{"formula": "B₄C", "sg": "No. 8", "case": "molybdenum interstitial", "xc": "hybrid DFT (HSE06)", "distance from the Mo atom to its nearest neighbour, B (charge +2) [Å]": 1.93, "distance from the Mo atom to its nearest neighbour, B (charge +1) [Å]": 1.95, "distance from the Mo atom to its nearest neighbour, B (charge 0) [Å]": 1.95, "distance from the Mo atom to its nearest neighbour, B (charge -1) [Å]": 1.97, "distance from the Mo atom to its nearest neighbour, B (charge -2) [Å]": 1.96}